At the DD-PBE0 level, absorbed moisture (a single H2O, molecular or as two -OH groups) in InGaZnO4 quenched to the amorphous state at 3 K/ps (at a site beside a void where it rests at charge 0 as two hydroxyls, with O bonded to Ga at 1.91 Å, Zn at 2.01 Å, Zn at 2.09 Å, and O bonded to Ga at 2.01 Å, In at 2.26 Å) (remark: a learned potential made the glass; not checked against measurements, and a related check on crystals missed; one site in one model) shows a dissociation energy ΔE_diss (intact molecule → two hydroxyls) of -1.19 eV.